Computed values

Q: What does DFT (PBEsol) give for Si solute diffusion in the bcc W lattice (remark: the same calculation in r2SCAN missed its lab check)?
A: The Arrhenius activation energy for diffusion, including any point-defect formation term is 4.98 eV.

Q: What does r2SCAN on r2SCAN+rVV10 geometries give for the reaction P=O + H2 → P(H)-OH of one molecule with one P=O bond in borophosphosilicate glass with three B and two P to 14 Si (modelled as Si28B6P4O75) (at one 1.45 Å bond picked for a low product, with the attacked P bonded to 4 O, and the double bond's O to 1 P) (remark: barely checked against measurements; the glass is a bond-switching model; other bonds change too; probably about 0.2 eV too low, to judge by coupled cluster on molecules)?
A: The energy of the transition state with respect to the separated reactants (free molecule and glass) is 2.16 eV and the barrier to reaction from the molecule's energetically most favourable state beside the bond is 1.72 eV.

Task: estimate the RPBE on r2SCAN geometries result for La migration by the vacancy mechanism in CoSi2 (space group Fm-3m) (on Si's site, paired with a vacancy of Si) (remark: the same calculation in r2SCAN missed its lab check; a structure wasn't relaxed in its final electronic state; an upper bound).
Answer: activation energy of diffusion at a fixed vacancy concentration -0.45 eV

Q: What does a mean-field microkinetic model on optB88-vdW//rev-vdW-DF2 (worse than guessing on published processes) give for thermal ALD of MoSi2 on Si-terminated hexagonal MoSi2(10-11) from MoF6, then SiH2I2 (doses: 10 Pa for 2 s then 100 Pa for 10 s, with 5 s purges) (remark: this model missed its lab check; some by-products' volatility is assumed; saturation is unsure, as dense layers rebuild the surface; self-limited growth; the amount may depend on the film's assumed reach)?
A: The net Mo gain per ALD cycle at a substrate temperature of 400 °C is 9.6 atoms/nm² and the net Si gain per ALD cycle at a substrate temperature of 400 °C is 19 atoms/nm².

Task: estimate the PBEsol on HSE06 geometries result for an As–Mg defect pair (As<sub>Si</sub>–Mg<sub>Si</sub>) in 4H-SiC (4H polytype, charge +1, spin 1, on the hexagonal site of Si and the quasi-cubic site of Si, about Cs symmetry, nucleus: Si with 4 C at 1.86 to 1.90 Å, 1.86 Å from the atom with the most spin) (remark: the isotropic part lacks core polarization).
Answer: isotropic part of the ²⁹Si hyperfine tensor 8.85 MHz and axial component b of the ²⁹Si hyperfine tensor (A∥ = a + 2b) -0.06 MHz

Task: estimate the r2SCAN with semicore states result for an O atom (bonded to 2 In, 1 Ga and 1 Zn at 1.87 to 2.26 Å) in amorphous InGaZnO_x (In/Ga/Zn molar ratio 10/1/1) (defect-free, quenched sample 7) (remark: such values missed their lab check; a learned potential made the glass).
Answer: nuclear quadrupole coupling constant C_Q of ¹⁷O -1.18 MHz

Task: estimate the r2SCAN with semicore states result for an In atom (bonded to 6 O at 2.13 to 2.35 Å) (the lower in coupling of 2 such) in amorphous In-Ga-Zn oxide (In:Ga:Zn = 4:1:1) (defect-free, quenched sample 5) (remark: such values missed their lab check, which had only other elements; a learned potential made the glass; the sign means little, as η is near 1).
Answer: indium-115 quadrupolar coupling C_Q -212 MHz

Q: What does PBEsol ΔSCF on HSE06 geometries give for an N atom (bonded to 3 Si at 1.66 to 1.85 Å; 1.7 Å from the defect's centre; 3.6 Å into the amorphous Si3N4 from the interface at the N face (000-1) of Al0.25Ga0.75N) at a Si dangling bond (backed by three N) (charge +1; 4.9 Å into the amorphous Si3N4 from the interface at the N face (000-1) of Al0.25Ga0.75N) in a stack of Si3N4 on the polar faces of Al0.25Ga0.75N (remark: atoms' shifts narrowly missed their lab check; one small model of the interface; includes this model's interface dipole)?
A: The ΔBE(N 1s) vs. the interior average of defect-free Al<sub>0.25</sub>Ga<sub>0.75</sub>N is 1.09 eV, the initial-state N 1s CLS vs. the mean line of the defect-free Al<sub>0.25</sub>Ga<sub>0.75</sub>N interior is 0.55 eV and the core-hole relaxation part of the N 1s chemical shift with respect to the mean line inside the defect-free Al<sub>0.25</sub>Ga<sub>0.75</sub>N is 0.54 eV.

Task: estimate the harmonic transition-state theory on rev-vdW-DF2 result for Al–CH<sub>3</sub>CH(CH<sub>2</sub>)CH<sub>3</sub> bond cleavage in Al(CH<sub>3</sub>CH(CH<sub>2</sub>)CH<sub>3</sub>)(EtCp)*, giving Al(EtCp)* and CH<sub>3</sub>CH(CH<sub>2</sub>)CH<sub>3</sub>*, on Al/Ru-terminated RuAl(110) (remark: this method missed its lab check on barriers).
Answer: log10 of the backward rate constant in site⁻¹ s⁻¹ at 300 °C and unit coverages 7.0

Task: estimate the RPBE at r2SCAN's lattice result for a Si–O defect pair (Si<sub>La</sub>–O<sub>i</sub>) in hexagonal La<sub>2</sub>O<sub>3</sub> (space group No. 164) (charge -1, at a 4-fold site of O, C1 but nearly Cs symmetry, local vibrational mode: the highest of 5, mainly a stretch of Si-O) (remark: its lab check passed, but had no case like this; the structure may be metastable in r2SCAN).
Answer: ν<sub>harm</sub> 877 1/cm

Task: estimate the HISS result for a Ta–H defect pair (Ta<sub>Hf</sub>–H<sub>i</sub>) in HfZrO<sub>4</sub> (space group No. 7) (net spin 1 μB at charge -1 and 0 μB at charge -2, in a metastable form at charge -1).
Answer: offset ΔQ of the potential energy curve minima for charge states -1 and -2 4.86 amu^½ Å and largest shift in atomic position between the relaxed -1 and -2 charge states 0.45 Å

Q: What does r2SCAN+rVV10 give for SiMe4 adsorbed on bare GaAs(110) (coverage 0.74 per nm², intact) (remark: this method missed its lab check)?
A: The adsorption energy E<sub>ads</sub> (negative = exothermic) is -0.47 eV.

Task: estimate the r2SCAN+rVV10 result for a 3-atom W nanocluster on the (101) face of α-cristobalite SiO<sub>2</sub> carrying 2.4 Me3SiO groups/nm² and 2.4 OH groups/nm² (remark: this method missed its lab check; reactions weren't searched for, so a lower one may exist).
Answer: energy of a surface-bond-breaking form relative to the ground-state intact form -3.82 eV

Task: estimate the hybrid DFT (HSE06) result for a gallium dangling bond bonded to three N with Mg substituted for the gallium atom, near the interface of Si<sub>3</sub>N<sub>4</sub> on the polar faces of GaN (0.6 Å into the GaN from interface 1, the Ga face, (0001), of GaN against Si3N4) (remark: one site in one model; shallow levels aren't counted).
Answer: stable charge state q for E<sub>F</sub> anywhere in the GaN band gap 0.00 e

Task: estimate the PBEsol ΔSCF on r2SCAN+rVV10 geometries result for an F atom (bonded to Ta of the surface; F-surface Ta 1.88 Å) of reacted hexafluorobutadiene (split into C4F2 (on N and Ta) and 4 × F (on Ta)) on bare cubic TaN(100), distorted (coverage 0.65 per nm²) (remark: not checked against measurements; the thin slab distorts; the surface is metastable, as it has a lower form; the slab is probably too thin, so it may be 0.4 eV off; other products may be lower).
Answer: ΔE<sub>B</sub>(F 1s) + Φ(adsorbate-free surface), relative to gaseous C<sub>4</sub>F<sub>6</sub> F bonded to C at 1.31 Å -6.66 eV

Q: What does optB88-vdW//rev-vdW-DF2 give for (CH3)2NNH2* → N(CH3)2* + NH2* on PF3-precovered Ir(111) (2.9 PF3/nm²) (supercell area of 1.03 nm²) (remark: the same calculation in rev-vdW-DF2 missed its lab check on clean surfaces' barriers; any barrier to entering the layer is left out)?
A: The transition-state energy relative to the gas-phase reactant is -1.84 eV.

Task: estimate the hybrid DFT (HSE06) result for a Si dangling bond (backed by two C and one N) with added F near the interface of nitrided SiO2 on 4H-SiC(11-20) (0.7 Å into the 4H-SiC from interface 1) (remark: one site in one model; shallow levels aren't counted; a lower structure may be missing).
Answer: energetically favoured defect charge q throughout the energy gap of 4H-SiC 0.00 e

Q: What does hybrid DFT (HSE06) give for a Si–Ti defect pair (Si<sub>Hf</sub>–Ti<sub>Hf</sub>) in monoclinic HfO<sub>2</sub> (space group No. 14) (charge +1, spin 1/2, about C1 symmetry, nucleus: O with 3 Hf at 2.07 to 2.18 Å and 1 O at 2.16 Å, 2.16 Å from the atom with the most spin) (remark: a lower, rearranged state exists)?
A: The ¹⁷O isotropic hyperfine coupling constant is -75.5 MHz, the uniaxial hyperfine constant b of the oxygen-17 nucleus (A∥ = a + 2b) is -77.4 MHz, the electric quadrupole interaction constant eQV_zz/h of O-17 is -6.77 MHz, the nuclear quadrupole coupling asymmetry η is 0.05, the net spin within the atom's Voronoi cell is 0.473 electrons and the spin-up minus spin-down s occupation in the atom's PAW sphere is 0.012 electrons.

Task: estimate the PBEsol on r2SCAN geometries result for substitutional P on the W site in amorphous W<sub>64</sub>B<sub>20</sub>N<sub>16</sub> (mean over sites) (remark: not checked against measurements; a learned potential made the glass).
Answer: E<sub>sub</sub> with μ_P and μ_W set to the bulk elements 0.47 eV

Q: What does DFT (r2SCAN) give for a Li–S defect pair (Li<sub>Ga</sub>–S<sub>O</sub>) in beta-Ga<sub>2</sub>O<sub>3</sub> (charge +2, on the Ga site with 6 O at 1.94 to 2.07 Å and the O site with 4 Ga at 1.87 to 2.07 Å)?
A: The mean Bader charge on 2 O atoms at 2.1 Å from the defect centre is -1.27 e, the mean Bader charge on 2 O atoms at 2.2 Å from the defect centre is -1.31 e, the Bader charge on a single O atom at 2.6 Å from the defect centre is -1.31 e, the Bader charge on a single Ga atom at 2.8 Å from the defect centre is 1.95 e, the Bader charge on a single Ga atom at 2.9 Å from the defect centre is 1.95 e and the Bader charge on a single O atom at 3.0 Å from the defect centre is -1.28 e.

Q: What does r2SCAN with half a core hole give for an O atom (of a hydroxyl; neighbours Ga at 2.10 Å (which has 6 O), In at 2.13 Å (6 O), In at 2.33 Å (5 O); H at 0.980 Å; 0.98 Å from the defect) at interstitial H (charge +1; as a hydroxyl; nearest metals Ga at 2.3 Å, In at 2.4 Å, Ga at 2.5 Å, In at 2.7 Å and Ga at 2.8 Å) in amorphous ternary oxide containing indium and gallium in a mole ratio of 1 to 5 (remark: such values missed their lab check; a learned potential made the glass)?
A: The O K-edge onset energy relative to that of the same atom in the defect-free cell is 2.26 eV and the O K-edge XAS spectral centroid relative to that of the same atom in the absence of the defect is 1.29 eV.

Q: What does r2SCAN ΔSCF on HSE06 geometries give for an N atom (bonded to 1 N at 1.45 Å and 2 Si at 1.69 to 1.73 Å; 2.6 Å from the defect's centre; 5.2 Å into the amorphous Si3N4 from the interface) at interstitial O (charge 0; 2.9 Å into the amorphous Si3N4 from the interface) in a stack of SiO2 on Si3N4 (remark: atoms' shifts narrowly missed their lab check; one small model of the interface; atoms move off their sites)?
A: The N 1s binding energy shift relative to the average inside the defect-free amorphous Si<sub>3</sub>N<sub>4</sub> is 1.15 eV.

Q: What does DFT (r2SCAN) give for an Al–Sr defect pair (Al<sub>Zr</sub>–Sr<sub>Zr</sub>) in m-ZrO<sub>2</sub> (in its lowest form at each charge) (remark: not checked against measurements)?
A: The relaxation volume in charge state -3 with the Fermi level at the valence band maximum is 12.1 Å^3, the relaxation volume in charge state -3 with the Fermi level at the conduction band minimum is 11.7 Å^3, the sensitivity of the defect formation energy to biaxial tensile strain in the (001) plane, charge state -3, electron chemical potential at the VBM is -164 meV/% and the linear coefficient of E<sub>f</sub>(ε) for uniaxial stress in the [100] direction, ε > 0 in tension, charge state -3, ε<sub>F</sub> at the VBM is -180 meV/%.

Task: estimate the rev-vdW-DF2 result for Si<sub>3</sub>H<sub>8</sub> adsorbed on the Si-terminated (110) face of Mo<sub>3</sub>Si after preadsorption of 3.7 PF<sub>3</sub> species per nm² (1.35 nm² cell) (remark: this method missed its lab check on clean surfaces; the layer rearranges into a higher form than its reference, and a lower one may exist).
Answer: E<sub>ads</sub> (negative if bound) -1.41 eV

Q: What does DFT (r2SCAN) give for solute Co atoms in AuAl<sub>2</sub> (space group No. 225) (rich limits set by the pure elements or spontaneous vacancies, ignoring other compounds) (remark: this method missed its lab check)?
A: The Q (V_Al mechanism, equilibrium, Au-rich, from the most stable site) is 2.22 eV and the Q (V_Al mechanism, equilibrium, Al-rich, from the most stable site) is 5.13 eV.

Q: What does r2SCAN+rVV10 give for t-phase Hf<sub>0.5</sub>Zr<sub>0.5</sub>O<sub>2</sub> (P42/nmc) with 12.5% Eu (cation-site basis) and 3.12% compensating O vacancies (O-site basis) (stress-free, one quasi-random Hf14Zr14Eu4O62 cell) (remark: this method missed its lab check; the tetragonal cell is distorted, and is tetragonal only on average; nearer to cubic than to tetragonal)?
A: The mean static relative permittivity at constant strain is 30.3, the lowest eigenvalue of the clamped static dielectric tensor is 25.4, the intermediate principal value of the clamped static dielectric tensor is 30.5 and the largest principal static dielectric constant at fixed strain is 35.0.

Task: estimate the DFT (r2SCAN) result for an O atom (bonded to 3 In and 1 Zn; 2.98 Å from the defect) at an O vacancy holding two H (charge 0; as two H on metals; the missing O was bonded to 3 In; nearest metals In at 2.0 Å, In at 2.1 Å, In at 2.2 Å, In at 3.3 Å and Zn at 3.3 Å) in amorphous ternary oxide containing indium and zinc in a mole ratio of 5 to 1 (remark: not checked against measurements; a learned potential made the glass; with the core hole its sign may differ).
Answer: O 1s BE shift (initial state only) vs. mean O BE of the defect-free film 0.67 eV and initial-state O 1s core-level shift (CLS) from the same atom's binding energy in the pristine structure 0.37 eV

Q: What does LAK on r2SCAN geometries give for an In atom (bonded to 5 O at 2.07 to 2.17 Å) (the higher in coupling of 2 such) in amorphous InGaZnO_x (In/Ga/Zn molar ratio 2/3/1) (defect-free, quenched sample 5) (remark: such values missed their lab check, which had only other elements; a learned potential made the glass)?
A: The indium-115 quadrupolar coupling C_Q is 148 MHz.

Q: What does r2SCAN with semicore states give for a Ga atom (bonded to 4 O at 1.83 to 1.89 Å) (the highest in coupling of 3 such) in amorphous ternary oxide containing gallium and zinc in a mole ratio of 1 to 1 (defect-free, quenched sample 7) (remark: such values missed their lab check; a learned potential made the glass)?
A: The ⁷¹Ga quadrupole coupling C_Q (eQV_zz/h) is 34.0 MHz.

Q: What does r2SCAN + transition-state theory with a kT/h prefactor give for trivalent Si center back-bonded to two N atoms and one O atom near the Si(001)/Si<sub>4</sub>O<sub>5</sub>N<sub>2</sub> interface (1.9 Å into the amorphous Si4O5N2 from interface 1, total charge 0, reaction: Si-Cl + H2O → Si-OH + HCl) (remark: one path at one site in one model; more than one step, with one saddle converged; not checked against measurements)?
A: The lg(k<sub>f</sub>/s⁻¹), ZPE-corrected, at 125 °C is -8.9, the lg(k<sub>f</sub>/s⁻¹), ZPE-corrected, at 400 °C is 0.2, the log10 of the reverse-reaction rate per second with zero-point vibrational energy correction, 125 °C is -15.1 and the log10 of the reverse-reaction rate per second with zero-point vibrational energy correction, 400 °C is -3.4.

Task: estimate the DFT (r2SCAN) result for an extra Li atom in amorphous Ni50Zr50 (relaxed from the largest voids, mean over sites) (remark: this method missed its lab check; a learned potential made the glass; some hops end in hardly any well; single hops understate the barrier to diffusion).
Answer: min E<sub>m</sub> (single hop) 0.78 eV

Task: estimate the harmonic transition-state theory on RPBE//rev-vdW-DF2 result for the AlH<sub>2</sub>I* → AlHI* + H* step on Al-terminated D0₂₃-ZrAl<sub>3</sub>(110).
Answer: log₁₀ of the forward rate constant k<sub>f</sub> (s⁻¹) at 200 °C 10.1, log₁₀ of the forward rate constant k<sub>f</sub> (s⁻¹) at 300 °C 10.7, log₁₀ of the forward rate constant k<sub>f</sub> (s⁻¹) at 400 °C 11.1, log10 of the backward rate constant in site⁻¹ s⁻¹ at 300 °C and unit coverages 11.6 and log10 of the reaction probability per incident gas molecule at 300 °C 0.0